{"compound": "ordered Sr0.25Ca0.75Se", "space_group": "Imma", "method": "r2SCAN0", "calculated band-gap energy [eV]": 4.02}